Crystal & Symmetry & System & Functional & Closest iridium–arsenic distance, charge state +2 [Å] & Displacement of Ir from the lattice site in charge state +2 [Å] & Closest iridium–arsenic distance, charge state +1 [Å] & Displacement of Ir from the lattice site in charge state +1 [Å] & Closest iridium–arsenic distance, charge state -1 [Å] & Displacement of Ir from the lattice site in charge state -1 [Å] \\
\hline
ordered AlSb0.125As0.875 & F-43m, #216 & Ir dopant on an Al site (Ir_Al), site 16e of an ordered alloy, neighbours 3×As and 1×Sb, ⟨d⟩ = 2.49 Å & r2SCAN & 2.40 & 0.06 & 2.41 & 0.08 & 2.42 & 0.19 \\